Simulation summary

An Al atom (bonded to 3 O at 1.79 to 1.93 Å and 2 W at 2.62 to 2.73 Å; 2.1 Å into the amorphous Al2O3 from the electrode's outer plane) in a stack of amorphous Al2O3 between W(110) electrodes with 6.2 more O per nm² was studied in PBEsol ΔSCF on r2SCAN geometries (remark: atoms' shifts narrowly missed their lab check; one small model of the interface; the stack has a lower, rebuilt form; the shift's zero is unsure by a few tenths of an eV; the frozen core made Al's shifts 12% off in test molecules), where its ΔBE(Al 2p) vs. the mean in amorphous Al2O3 at 3–5.5 Å from the metal equals -1.44 eV, its initial-state term of ΔEB(Al 2p) relative to the mean EB at 3–5.5 Å from the metal in the a-Al2O3 equals -0.48 eV and its core-hole screening contribution to the Al 2p shift with respect to the average line in the amorphous Al2O3 between 3 and 5.5 Å from the metal equals -0.96 eV. Within r2SCAN ΔSCF on HSE06 geometries, an Al atom (bonded to 3 O at 1.70 to 1.86 Å and 1 As at 2.45 Å; 1.3 Å into the amorphous Al2O3 from the interface) in a stack of (110) In0.5Ga0.5As capped with Al2O3 (remark: atoms' shifts narrowly missed their lab check; one small model of the interface; the alloy is an ordered stand-in; the frozen core made Al's shifts 12% off in test molecules) is found to have a core-level shift (CLS) of Al 2p from its mean binding energy at interior sites of the amorphous Al2O3 of -1.46 eV. The vacancy–H complex (V_Al–H_i) in alpha-alumina (charge -2, atom: Al with 6 O at 1.84 to 1.98 Å, 2.5 Å from the defect) was studied in r2SCAN ΔSCF (remark: such values missed their lab check, which had only other elements), where its Al 2p BE shift vs. pristine crystal equals -1.42 eV, its initial-state contribution to the Al 2p core-level shift relative to the perfect crystal equals -1.46 eV and its screening contribution to the Al 2p binding-energy shift with respect to the pristine crystal equals 0.04 eV. Within r2SCAN ΔSCF on HSE06+D3(BJ) geometries, an Al atom (bonded to 4 O at 1.72 to 1.79 Å; 5.6 Å into the amorphous Al2O3 from the interface) in a stack of amorphous Al2O3/monolayer MoS2 stack (remark: atoms' shifts narrowly missed their lab check; one small model of the interface; the frozen core made Al's shifts 12% off in test molecules) is found to have a core-level shift (CLS) of Al 2p from its mean binding energy at interior sites of the amorphous Al2O3 of -0.09 eV. Within HSE06 ΔSCF, an Al atom (bonded to 6 O at 1.81 to 2.14 Å; 1.9 Å into the amorphous Al2O3 from the interface at the Si face (0001) of 4H-SiC) in a stack of Al2O3/4H-SiC(0001) (remark: atoms' shifts narrowly missed their lab check; one small model of the interface; the frozen core made Al's shifts 12% off in test molecules) is found to have a core-level shift (CLS) of Al 2p from its mean binding energy at interior sites of the amorphous Al2O3 of -0.91 eV. The C–vacancy complex (C_N–V_Al) in aluminum nitride (charge -2, atom: Al with 3 N at 1.88 to 1.95 Å and 1 C at 1.92 Å, 1.9 Å from the defect) was studied in PBEsol ΔSCF on r2SCAN geometries (remark: such values missed their lab check, which had only other elements), where its Al 2p BE shift vs. pristine crystal equals -1.32 eV. Within PBEsol ΔSCF on r2SCAN geometries, an Al atom (bonded to 4 O at 1.75 to 1.92 Å; 2.8 Å from the defect's centre; 3.3 Å into the amorphous Al2O3 from the electrode's outer plane) at an O vacancy (1.9 Å into the amorphous Al2O3 from the electrode's outer plane) in a stack of amorphous Al2O3 between TiN(001) electrodes with 5.2 more O per nm² (remark: atoms' shifts narrowly missed their lab check; one small model of the interface; the stack has a lower, rebuilt form; the frozen core made Al's shifts 12% off in test molecules) is found to have a ΔBE (Al 2p, same atom, with defect minus without) of 0.56 eV, an initial-state contribution to the Al 2p core-level shift relative to the same atom without the defect of 0.50 eV and an Al 2p ΔBE, final-state part (with defect minus without, same atom) of 0.06 eV. An Al atom (bonded to 2 O at 1.80 to 1.87 Å and 2 N at 1.88 to 1.90 Å; 1.9 Å from the defect's centre; 0.8 Å into the Al0.25Ga0.75N from the interface at the Ga face (0001) of Al0.25Ga0.75N) at an N vacancy (charge +1; 1.5 Å into the Al0.25Ga0.75N from the interface at the Ga face (0001) of Al0.25Ga0.75N) in a stack of (0001) Al0.25Ga0.75N capped with Al2O3 was studied in r2SCAN ΔSCF on HSE06 geometries (remark: atoms' shifts narrowly missed their lab check; one small model of the interface; the glass has partly ordered; includes a wider rearrangement of the stack; atoms move off their sites; the frozen core made Al's shifts 12% off in test molecules), where its ΔBE (Al 2p, same atom, with defect minus without) equals 0.60 eV.